| compound | space group | system | functional | remark | result |
|---|---|---|---|---|---|
| Ta at the Σ11 STGB (boundary plane (113), tilt axis [1$\bar{1}$0]) in fcc Ir | - | substituting for Ir, 1.17 solute atoms per nm² | PBEsol + spin-orbit coupling + Landauer transport | the same calculation in r2SCAN missed its lab check on pure metals' clean boundaries; may not be converged | specific resistance added to the clean boundary's 0.069 fΩ m²; specific resistance 0.397 fΩ m²; mean electron reflection probability 43.5 %; Landauer conductance per area 1.096 ×10¹⁵ S/m² |
| AlI3 adsorbed on hydroxylated α-Al2O3(0001), with 15.3 bridging OH per nm² | - | coverage 0.73 per nm², intact | r2SCAN+rVV10 | not checked against measurements; counts from the monomer, though the vapour can be largely dimers | adsorption energy (negative if bound) -3.02 eV |
| zinc-blende GaP | F-43m | B on Ga's site, neutral, 1e20 defects/cm³ | r2SCAN + T-matrix and Boltzmann transport | this method missed its lab check | mean phonon-defect scattering rate from the mass change alone (0.5 THz) 0.0064 ns⁻¹; mean phonon-defect scattering rate from the mass change alone (1 THz) 0.10 ns⁻¹; mean phonon-defect scattering rate from the mass change alone (1.5 THz) 0.56 ns⁻¹; mean phonon-defect scattering rate from the mass change alone (2 THz) 2.0 ns⁻¹; mean phonon-defect scattering rate from the mass change alone (3 THz) 15 ns⁻¹ |
| amorphous SiO$_2$ with 4.1 Si-CH$_3$ groups/nm² | - | C atom (in a molecule with no bond to the surface; bonded to H and 2 N) of intact adsorbed imidazole, coverage 0.69 per nm² | PBEsol ΔSCF on r2SCAN+rVV10 geometries | its lab check passed, but had no case like this; one small patch, and a learned potential made the glass | core-level C 1s binding energy (from the vacuum level of the adsorbate-free surface, calibrated to one measured line) 290.50 eV |
| amorphous form of Ga$_2$O$_3$ | - | Ga atom (bonded to 4 O; 2.65 Å from the defect) at an O vacancy holding one H (charge -1; as H on metal; the missing O was bonded to 3 Ga; nearest metals Ga at 1.6 Å, Ga at 1.6 Å, Ga at 2.1 Å, Ga at 3.3 Å and Ga at 3.4 Å) | HSE06 on r2SCAN geometries | such values missed their lab check; a learned potential made the glass; metals trap two of the electrons, and in HSE06 such forms are almost never as stable as charge +1 | quadrupole coupling C_Q of ⁷¹Ga -13.0 MHz |
| Zn in place of one Al atom 4.9 Å below the Al/Sc-terminated Al3Sc(111) surface | - | - | BEEF-vdW on rescaled rev-vdW-DF2 geometries | the same calculation in rev-vdW-DF2 missed its lab check on pure metals | substitution energy (Zn taken from solid Zn, Al returned to solid Al) 0.18 eV |
| clean (100) surface of silicon with p(2×2) ordering of buckled dimers | - | C atom (in C2H5; bonded to 3 H and C) of reacted GaEt3 (split into C4H10Ga (on Si) and C2H5 (on Si)), coverage 0.85 per nm² | PBEsol ΔSCF on r2SCAN+rVV10 geometries | its lab check passed, but had no case like this; other products may be lower | core-level C 1s binding energy (from the vacuum level of the adsorbate-free surface, calibrated to one measured line) 289.69 eV |
| single Cr atom on suspended single-layer 1H-TaS$_2$ with one V_S in the top face | - | where it lands from above | rev-vdW-DF2 | the spin state depends on the k-mesh | Hirshfeld moment of Cr 3.28 μB; net spin moment 2.89 μB |
| Te-doped GaAs (F-43m, 6.9×10²⁰ cm⁻³, 3.12% of As sites substituted) | - | periodic array of neutral dopants, at the undoped r2SCAN lattice, no spin-orbit coupling | HSE06 on r2SCAN geometries | this method missed its lab check | rise of the absorption edge (undoped host with as many electrons in rigid bands) 0.795 eV; optical effective mass (undoped host with as many electrons in rigid bands) 0.196 m_e; unscreened plasma energy (undoped host with as many electrons in rigid bands) 2.20 eV |
| isolated neutral He–Ge atom pair | - | lowest electronic state found, positive if the Ge end is positive | scalar-relativistic r2SCAN | - | dipole moment (0.7 Å apart) -2.35 D; dipole moment (0.8 Å apart) -2.31 D; dipole moment (0.9 Å apart) -2.22 D; dipole moment (1 Å apart) -2.10 D; dipole moment (1.1 Å apart) -1.96 D; dipole moment (1.2 Å apart) -1.80 D |
| the reaction Ti(NH)Cl* → Ti(NH)* + Cl* on N/Ti-terminated TiN(100) | - | - | harmonic transition-state theory on RPBE//rev-vdW-DF2 | - | log10 of the forward rate constant in s⁻¹ (200 °C) -2.6; log10 of the forward rate constant in s⁻¹ (300 °C) 0.1; log10 of the forward rate constant in s⁻¹ (400 °C) 2.0; log10 of the backward rate constant in s⁻¹ (300 °C, per site at unit coverages) 11.5 |
| yttrium and niobium co-doped ZrO$_2$, monoclinic P21/c polymorph, 12.5% and 12.5% of cation sites respectively | - | stress-free, one quasi-random Zr24Y4Nb4O64 cell | r2SCAN+rVV10 | - | effective coordination number of O 3.3; mean bond length of O 2.137 Å |
| the gas-phase reaction Mo(C2H4)(CO)5 → Mo(CO)5 + C2H4 | - | - | PBE0-D3(BJ) | this method missed its lab check | bond dissociation enthalpy at 298 K 118.0 kJ/mol; reaction entropy at 298 K and 1 bar 157 J/(mol K) |
| bare Cu(111) versus amorphous SiO2 with 4.1 OH per nm² | - | initial uptake of bis(cyclopentadienyl)dihydridomolybdenum with no inhibitor, precursor at 10 Pa | transition-state theory on r2SCAN+rVV10 (no better than guessing on published processes) | this method missed its lab check on sticking probabilities; first steps on ideal surfaces, not a film's selectivity; one patch of a glass that a learned potential made; the limits are for a further step that takes 1 s or no time; the slab has a lower form; this approach missed its lab check on selectivity; uptake on Cu(111) may be too high; uptake on SiO2 may be too high | lower limit of log10 of the uptake rate on Cu(111) over that on SiO2 (150 °C) 0.0; lower limit of log10 of the uptake rate on Cu(111) over that on SiO2 (250 °C) 4.7; upper limit of log10 of the uptake rate on Cu(111) over that on SiO2 (150 °C) 7.5; upper limit of log10 of the uptake rate on Cu(111) over that on SiO2 (250 °C) 6.9 |
| amorphous form of InGaZnO$_4$ | - | Ga atom (bonded to 4 O; to 6 O without the defect; 2.35 Å from the defect) at an O vacancy holding one H (charge +1; as H on metal; the missing O was bonded to 3 In and 1 Ga; nearest metals In at 1.9 Å, In at 2.1 Å, Ga at 2.4 Å, In at 2.4 Å and Ga at 3.3 Å) | r²SCAN | such values missed their lab check; a learned potential made the glass; includes a lasting rearrangement of the glass | quadrupole coupling C_Q of ⁷¹Ga -15.9 MHz; field-gradient asymmetry η 0.73 |
| zinc blende Al0.67Sc0.33N with Y on 12.5% of the cation sites | - | stress-free, one quasi-random Al26Sc16Y6N48 cell | r2SCAN+rVV10 | the same calculation in HSE06 missed its lab check | calculated band gap (counting any defect levels) 2.81 eV |